First-principles data

Ni2RuW [I-4m2, tetragonal] by PBEsol => E_form -0.06 eV/atom
NbAgSeS2 [Cmc21, orthorhombic] by PET-OMAD-S (machine-learned potential) => bulk modulus 87 GPa
Pt3SnS8, neutral tin-on-platinum antisite defect (Sn_Pt) (site 1 of 2) in a sheet, periodic cell with 36 atoms by HSE06 => ionization energy 6.89 eV
HfZr2Ni4Ge2Si2 [Immm] by GAM => E_form -0.87 eV/atom
VWS2Se2 [P1, triclinic], neutral selenium vacancy (Vac_Se) (site 2 of 4), periodic cell with 24 atoms by r2SCAN+D3(BJ) => density of states N(E) averaged over approximately E_F ± 0.4 eV 0.422 states/eV per atom
NiMg2O4 [Imma, orthorhombic], substitutional palladium on the nickel site (Pd_Ni), on 1 of 8 sublattice sites by vdW-DF3-opt1 => computed energy gap between occupied and unoccupied states 0.165 eV
WAs2 (tungsten diarsenide) [Cmc21, orthorhombic], (010) face, 11.7 Å slab by PBEsol => density of states N(E) averaged over approximately E_F ± 0.2 eV 0.464 states/eV per atom
In2NP [Cm, monoclinic], neutral indium vacancy (V_In) (site 3 of 6), 36-atom cell, μ_i = μ_i(pure element) by PET-OMat-S (machine-learned potential) => energy of formation 4.27 eV
Zr3Ba2O8 [C2/m, monoclinic], substitutional lutetium on the zirconium site (Lu_Zr) (site 1 of 2), on 1 of 6 sublattice sites by AM05 => net spin magnetic moment per cell 0.998 μB, highest spin magnetic moment among all atomic sites 0.112 μB
(010)-oriented WLa2N4 surface [Fddd, orthorhombic], 10.6 Å slab by r2SCAN => γ_surf 1.35 J m-2
Cu7Co [P21/m, monoclinic] by PBEsol => E_form 0.07 eV/atom
InGa3Sb2Bi2 [C2] by r2SCAN => volume 31.9 Å³ per atom
Al5Fe [I4/mcm, tetragonal], substitutional mercury on the aluminum site (Hg_Al) (2-fold site), on 1 of 40 sublattice sites by LDA => density of states N(E) averaged over approximately E_F ± 0.4 eV 0.598 states/eV per atom
Ge2BiInTe5 [P3m1], neutral Te vacancy (site 4 of 5), 36-atom cell, from the pure elements by r2SCAN+SOC (remark: doubtful: it includes the strain energy of another functional's geometry) => energy of formation 0.87 eV
(100)-oriented FeMnCaGe2 surface [I-4m2, tetragonal], 3.9 Å slab by LDA => magnetic moment 0.98 μB per atom
(001)-oriented Fe13Si2 surface [C2/m, monoclinic], 14.0 Å slab by HSE06 => density of states N(E) averaged over approximately E_F ± 0.2 eV 0.288 states/eV per atom, spin polarization around the Fermi energy -15.14 %, highest spin magnetic moment among all atomic sites 3.273 μB